First-principles data

| Crystal | Symmetry | System | Method | Atomic volume [Å³/atom] |
|---|---|---|---|---|
| LiNbOsSi | F-43m | - | N12 | 13.5 |
| Sc2SiTe | R-3m | (10-10) biaxial strain, ε = -1% | hybrid DFT (HSE06) | 22.7 |
| Ni5Al3 | Cmmm | - | DFT (PBEsol) | 11.3 |
| Rb2Mg2H4ClF | I4/mmm | - | DFT (r2SCAN) | 16.1 |
| Hf3S3Se2Te | P3m1 | (0001) biaxial strain, ε = +1.5% | DFT-LDA | 23.1 |
| FrFeF6 | R-3m | - | hybrid DFT (HSE06) | 19.1 |
| InGaTe2 | I4/mcm | [100] axis strained uniaxially by -0.5% | BEEF-vdW | 32.7 |
| Zr2VMo2 | R-3m | - | PET-MAD-S 1.6 (machine-learned potential) | 17.7 |
| Mg4SnGeO8 | F-43m | - | hybrid DFT (HSE06) | 10.6 |
| Fr2KYI6 | Fm-3m | - | DFT-LDA | 45.8 |
| PbCd5Te6 | R3 | - | hybrid DFT (HSE06) | 37.2 |
| Si3GeSn2 | P3m1 | - | hybrid DFT (HSE06) | 25.1 |